According to r2SCAN with semicore states, a Ga atom (bonded to 4 O at 1.81 to 1.89 Å) in non-crystalline In–Ga–Zn oxide with [In]:[Ga]:[Zn] = 1:1:2 (no defects, quench #4) (remark: such values missed their lab check; a learned potential made the glass) has a ⁷¹Ga C_Q of 22.2 MHz.
According to HSE06 on r2SCAN geometries, a Ga atom (bonded to 4 O at 1.85 to 1.90 Å) in non-crystalline In–Ga–Zn oxide with [In]:[Ga]:[Zn] = 1:3:2 (no defects, quench #4) (remark: such values missed their lab check; a learned potential made the glass) has a ⁷¹Ga C_Q of -9.4 MHz.
At the HSE06 on r2SCAN geometries level, a Ga atom (bonded to 4 O at 1.79 to 1.91 Å) in amorphous InGaZnO₄ quenched at 3 K/ps (no defects, quench #2) (remark: such values missed their lab check; a learned potential made the glass; the sign means little, as η is near 1) shows a ⁷¹Ga C_Q of 12.7 MHz.
According to r²SCAN, a Ga atom (bonded to 4 O; 3.47 Å from the defect) at interstitial H (charge -1; as H on metal; nearest metals Zn at 1.7 Å, In at 2.0 Å, Ga at 2.5 Å, Zn at 3.0 Å and In at 3.1 Å) in amorphous In-Ga-Zn oxide (In:Ga:Zn = 4:2:3) (remark: such values missed their lab check; a learned potential made the glass; usually not the lowest form at this charge; includes a lasting rearrangement of the glass) has a ⁷¹Ga C_Q of 16.0 MHz and an asymmetry parameter η of the electric field gradient tensor of 0.58.
According to r²SCAN, a Ga atom (bonded to 4 O; to 5 O without the defect; 2.31 Å from the defect) at an O vacancy holding two H (charge 0; as two H on metals; the missing O was bonded to 4 Ga; nearest metals Ga at 1.6 Å, Ga at 2.1 Å, Ga at 2.3 Å, Ga at 2.3 Å and Ga at 3.2 Å) in amorphous In-Ga oxide (In:Ga = 1:2) (remark: such values missed their lab check; a learned potential made the glass) has a ⁷¹Ga C_Q of 17.3 MHz and an asymmetry parameter η of the electric field gradient tensor of 0.62.
At the r²SCAN level, a Ga atom (bonded to 4 O; 3.70 Å from the defect) at interstitial H (charge +1; as a hydroxyl; nearest metals Ga at 2.4 Å, In at 2.5 Å, Zn at 2.6 Å, In at 2.6 Å and Zn at 3.0 Å) in non-crystalline In–Ga–Zn oxide with [In]:[Ga]:[Zn] = 2:1:1 (remark: such values missed their lab check; a learned potential made the glass) shows a ⁷¹Ga C_Q of 17.4 MHz and an asymmetry parameter η of the electric field gradient tensor of 0.22.
At the HSE06 on r2SCAN geometries level, a Ga atom (bonded to 4 O at 1.83 to 1.89 Å) (the 3rd highest in coupling of 3 such) in amorphous In-Ga oxide (In:Ga = 1:5) (defect-free, quenched sample 1) (remark: such values missed their lab check; a learned potential made the glass) shows a ⁷¹Ga C_Q of -13.1 MHz.
At the r2SCAN with semicore states level, a Ga atom (bonded to 5 O at 1.88 to 2.09 Å) in non-crystalline In–Ga–Zn oxide with [In]:[Ga]:[Zn] = 2:2:1 (no defects, quench #2) (remark: such values missed their lab check; a learned potential made the glass) shows a ⁷¹Ga C_Q of -13.1 MHz.
At the r2SCAN with semicore states level, a Ga atom (bonded to 4 O at 1.80 to 1.91 Å) in non-crystalline In–Ga–Zn oxide with [In]:[Ga]:[Zn] = 3:1:2 (no defects, quench #6) (remark: such values missed their lab check; a learned potential made the glass) shows a ⁷¹Ga C_Q of 27.6 MHz.
At the HSE06 on r2SCAN geometries level, a Ga atom (neighbours O at 1.85, 1.90, 1.95 and 2.02 Å; H at 1.68 Å; nearest metal In at 3.11 Å; 1.68 Å from the defect) at an O vacancy holding one H (charge +1; as H on metal; the missing O was bonded to 1 In and 3 Ga; nearest metals Ga at 1.8 Å, In at 2.0 Å, Ga at 2.5 Å, Ga at 2.7 Å and Ga at 3.0 Å) in amorphous In-Ga oxide (In:Ga = 1:1) (remark: such values missed their lab check; a learned potential made the glass) shows a ⁷¹Ga C_Q of -21.3 MHz and an asymmetry parameter η of the electric field gradient tensor of 0.83.
At the LAK on r2SCAN geometries level, a Ga atom (with a share of the trapped electrons; neighbours O at 1.84, 1.86 and 1.89 Å; nearest metal Ga at 2.74 Å; 1.43 Å from the defect) at an O vacancy (charge 0; the missing O was bonded to 2 Ga and 2 Zn; nearest metals Ga at 1.4 Å, Ga at 1.6 Å, Zn at 2.1 Å, Zn at 2.5 Å and Zn at 3.3 Å) in non-crystalline In–Ga–Zn oxide with [In]:[Ga]:[Zn] = 1:3:6 (remark: such values missed their lab check; a learned potential made the glass) shows a ⁷¹Ga C_Q of 5.3 MHz and an asymmetry parameter η of the electric field gradient tensor of 0.86.
At the HSE06 on r2SCAN geometries level, a Ga atom (bonded to 4 O; 3.14 Å from the defect) at an O vacancy (charge 0; the missing O was bonded to 2 Ga and 1 Zn; nearest metals Ga at 1.4 Å, Ga at 1.6 Å, Zn at 1.7 Å, Ga at 3.1 Å and Ga at 3.5 Å) in non-crystalline In–Ga–Zn oxide with [In]:[Ga]:[Zn] = 1:1:4 (remark: such values missed their lab check; a learned potential made the glass) shows a ⁷¹Ga C_Q of 7.9 MHz.
At the LAK on r2SCAN geometries level, a Ga atom (bonded to 4 O; 3.24 Å from the defect) at an O vacancy (charge +2; the missing O was bonded to 2 Ga and 1 Zn; nearest metals Zn at 2.2 Å, Ga at 2.3 Å, Ga at 2.3 Å, Ga at 3.0 Å and Ga at 3.2 Å) in amorphous In-Ga-Zn oxide (In:Ga:Zn = 1:2:1) (remark: such values missed their lab check; a learned potential made the glass) shows a ⁷¹Ga C_Q of 9.0 MHz.
At the r²SCAN level, a Ga atom (bonded to 5 O at 1.89 to 1.94 Å) in amorphous Ga-Zn mixed oxide with a molar Ga-to-Zn ratio of 5:1 (no defects, quench #2) (remark: such values missed their lab check; a learned potential made the glass) shows a ⁷¹Ga C_Q of 14.3 MHz and an asymmetry parameter η of the electric field gradient tensor of 0.18.
At the HSE06 on r2SCAN geometries level, a Ga atom (bonded to 4 O; 3.46 Å from the defect) at an O vacancy (charge +2; the missing O was bonded to 2 In and 1 Ga; nearest metals In at 2.0 Å, In at 2.4 Å, Ga at 2.6 Å, Ga at 3.0 Å and Ga at 3.4 Å) in non-crystalline In–Ga–Zn oxide with [In]:[Ga]:[Zn] = 3:2:1 (remark: such values missed their lab check; a learned potential made the glass) shows a ⁷¹Ga C_Q of 10.1 MHz.
At the r²SCAN level, a Ga atom (with a share of the trapped electrons; neighbours O at 1.91, 2.02 and 2.04 Å; nearest metal Zn at 2.63 Å; 1.41 Å from the defect) at an O vacancy holding one H (charge -1; as H on metal; the missing O was bonded to 2 Ga and 1 Zn; nearest metals Ga at 1.4 Å, Zn at 1.5 Å, Ga at 2.1 Å, Zn at 3.1 Å and Ga at 3.3 Å) in amorphous Ga-Zn mixed oxide with a molar Ga-to-Zn ratio of 2:1 (remark: such values missed their lab check; a learned potential made the glass; metals trap two of the electrons, and in HSE06 such forms are almost never as stable as charge +1) shows a ⁷¹Ga C_Q of -32.2 MHz and an asymmetry parameter η of the electric field gradient tensor of 0.46.
According to LAK on r2SCAN geometries, a Ga atom (with a share of the trapped electrons; neighbours O at 1.93, 1.95, 2.05 and 2.12 Å; nearest metal Zn at 2.66 Å; 1.61 Å from the defect) at an O vacancy (charge 0; the missing O was bonded to 1 Ga and 2 Zn; nearest metals Ga at 1.6 Å, Zn at 1.7 Å, Zn at 1.7 Å, Zn at 3.0 Å and Zn at 3.2 Å) in non-crystalline In–Ga–Zn oxide with [In]:[Ga]:[Zn] = 5:1:3 (remark: such values missed their lab check; a learned potential made the glass) has a ⁷¹Ga C_Q of -14.0 MHz and an asymmetry parameter η of the electric field gradient tensor of 0.27.
At the LAK on r2SCAN geometries level, a Ga atom (bonded to 4 O; 3.42 Å from the defect) at an O vacancy holding two H (charge +2; as one H on metal and a hydroxyl; the missing O was bonded to 3 Ga; nearest metals Ga at 1.8 Å, Ga at 1.8 Å, Ga at 2.6 Å, Ga at 3.1 Å and Ga at 3.5 Å) in amorphous Ga2O3 (remark: such values missed their lab check; a learned potential made the glass) shows a ⁷¹Ga C_Q of -21.8 MHz.
At the r²SCAN level, a Ga atom (bonded to 4 O at 1.81 to 1.85 Å) in amorphous Ga-Zn oxide (Ga:Zn = 1:1) (defect-free, quenched sample 1) (remark: such values missed their lab check; a learned potential made the glass) shows a ⁷¹Ga C_Q of -3.3 MHz and an asymmetry parameter η of the electric field gradient tensor of 0.87.
At the r²SCAN level, a Ga atom (bonded to 4 O at 1.78 to 1.96 Å) in non-crystalline In–Ga–Zn oxide with [In]:[Ga]:[Zn] = 3:1:1 (no defects, quench #3) (remark: such values missed their lab check; a learned potential made the glass) shows a ⁷¹Ga C_Q of 24.1 MHz and an asymmetry parameter η of the electric field gradient tensor of 0.44.
According to r²SCAN, a Ga atom (bonded to 5 O; 2.60 Å from the defect) at interstitial H (charge -1; as a hydroxyl; nearest metals Ga at 2.5 Å, Ga at 2.6 Å, Zn at 2.7 Å, Zn at 2.7 Å and Zn at 3.0 Å) in amorphous In-Ga-Zn oxide (In:Ga:Zn = 2:1:2) (remark: such values missed their lab check; a learned potential made the glass; it may ionize in a larger cell; metals trap two of the electrons, and in HSE06 such forms are almost never as stable as charge +1; includes a lasting rearrangement of the glass) has a ⁷¹Ga C_Q of -21.9 MHz and an asymmetry parameter η of the electric field gradient tensor of 0.11.
According to r²SCAN, a Ga atom (bonded to 5 O at 1.89 to 2.01 Å) in non-crystalline In–Ga–Zn oxide with [In]:[Ga]:[Zn] = 1:4:1 (no defects, quench #2) (remark: such values missed their lab check; a learned potential made the glass) has a ⁷¹Ga C_Q of -17.8 MHz and an asymmetry parameter η of the electric field gradient tensor of 0.49.
At the r²SCAN level, a Ga atom (bonded to 4 O; 3.28 Å from the defect) at an O vacancy holding two H (charge +2; as one H on metal and a hydroxyl; the missing O was bonded to 3 In and 1 Ga; nearest metals In at 2.1 Å, Ga at 2.1 Å, In at 2.4 Å, In at 2.6 Å and In at 3.3 Å) in amorphous In-Ga oxide (In:Ga = 2:1) (remark: such values missed their lab check; a learned potential made the glass) shows a ⁷¹Ga C_Q of 16.8 MHz and an asymmetry parameter η of the electric field gradient tensor of 0.43.